Crystal & Space group & Method & Remark & Heat of formation [eV/atom] & expt. \\
\hline
orthorhombic FeNiSi$_{8}$ & Cmmm & PBEsol & - & -0.24 & - \\
trigonal Ta$_{2}$Nb$_{3}$WC$_{6}$ & P3m1 & MACE-MPA-0 (machine-learned potential) & - & -0.45 & - \\
rhombohedral IrNiSi$_{4}$ & R$\bar{3}$m & LDA & - & -0.50 & - \\
orthorhombic CoNiAgCu & Pmm2 & optB88-vdW & doubtful: it includes the strain energy of another functional's geometry & 0.27 & - \\
monoclinic Cd$_{2}$AuAg$_{6}$Zn$_{3}$ & C2/m & HSE06 & - & -0.06 & - \\
tetragonal CsKTe & P4/nmm & PET-OMAD-S+D3(BJ) (machine-learned potential) & - & -1.06 & - \\
rhombohedral CaSb$_{2}$SnO$_{6}$ & R3 & TM & - & -1.85 & - \\
tetragonal Al$_{2}$S$_{3}$ & I4$_{1}$md & PBEsol & - & -1.05 & Al2S3 (P61): formation enthalpy = -172.9 kcal/mol (298 K, combustion microbomb calorimetry) \\
monoclinic La$_{4}$Al$_{4}$SeS & C2/m & PBEsol & - & -1.11 & - \\
cubic LaYGaAl & F$\bar{4}$3m & LDA & - & -0.49 & - \\
tetragonal Ta$_{8}$Hg & I4/mmm & HSE06 & - & 0.02 & - \\
monoclinic Cu$_{2}$HgTiSSe$_{3}$ & Cm & PET-MAD-S 1.6 (machine-learned potential) & - & -0.61 & - \\
rhombohedral HfCoGe$_{2}$Si$_{2}$ & R3m & r2SCAN+rVV10 & - & -0.28 & - \\
CO2 & Ibam & HSE06 & doubtful: it includes the strain energy of another functional's geometry & -0.72 & - \\
tetragonal Y$_{2}$PdRh & P4/mmm & PET-OMAD-S (machine-learned potential) & - & -0.85 & - \\
rhombohedral BaPdNiAl & R3m & LDA & - & -0.48 & - \\